Crystal, Case, Functional, Remark, log10 of the ratio of the uptake rate on Mo(110) to that on ZrO2 at 250 °C, log10 of the ratio of the uptake rate on Mo(110) to that on ZrO2 at 400 °C, log10 of the ratio of the uptake rate on Mo(110) to that on ZrO2 at 550 °C
"bare Mo(110) versus hydroxylated monoclinic ZrO2(-111), with 4.5 bridging OH per nm²", "initial uptake of MoCl5 after the inhibitor 3-hexyne (100 Pa; a layer with a one-molecule gap in each cell wherever it stays), precursor at 10 Pa", transition-state theory on r²SCAN+rVV10 (no better than guessing on published processes), "this method missed its lab check on sticking probabilities; first steps on ideal surfaces, not a film's selectivity; this approach missed its lab check on selectivity; uptake on Mo(110) may be too high; uptake on ZrO2 is rough", 0.0, 0.0, 0.0